DFT results

HSE run on hafnium oxide [Pca21, #29], Mg–H defect pair (Mg_Hf–H_i), defect charge 0, electron spin 1/2, point symmetry ~C1 (remark: this charge is never the stable one; the electron may be partly the host's own) finished: total spin-up minus spin-down population of the H atoms = 0.00 electrons, total spin-up minus spin-down population of the Hf atoms = -0.02 electrons, total spin-up minus spin-down population of the Mg atoms = -0.01 electrons, total spin-up minus spin-down population of the O atoms = 1.03 electrons